Calculated properties

HSE06 run on w-AlN, Mn atom occupying an Al lattice site, charge +2, spin 1, about C3v symmetry, nucleus: Al with 4 N at 1.87 to 1.97 Å, 3.12 Å from the atom with the most spin, mean of 3 alike finished: quadrupole coupling eQVzz/h of ²⁷Al = 8.33 MHz, field-gradient asymmetry η = 0.28, net spin on the atom (in its Voronoi cell) = 0.006 electrons, net s spin on the atom (in its PAW sphere) = 0.001 electrons, net p spin on the atom (in its PAW sphere) = 0.003 electrons, net d spin on the atom (in its PAW sphere) = 0.001 electrons
PBEsol on HSE06 geometries run on corundum (Al₂O₃), Ca–Si complex (Ca_Al–Si_Al), charge +2, spin 1, about C1 symmetry, nucleus: Al with 6 O at 1.80 to 2.15 Å, 5.86 Å from the atom with the most spin finished: quadrupole coupling eQVzz/h of ²⁷Al = -7.10 MHz, net spin on the atom (in its Voronoi cell) = -0.002 electrons
DD-PBE0 on HSE06 geometries run on bixbyite In2O3 [Ia-3], Al on In's site next to Al on In's site, charge +1, spin 1/2, on the In site with 6 O at a mean 2.18 Å and the In site with 6 O at a mean 2.19 Å, about C1 symmetry, nucleus: Al with 5 O at 1.84 to 1.95 Å, part of the defect, 2.85 Å from the atom with the most spin finished: quadrupole coupling eQVzz/h of ²⁷Al = 6.36 MHz, net spin on the atom (in its Voronoi cell) = -0.001 electrons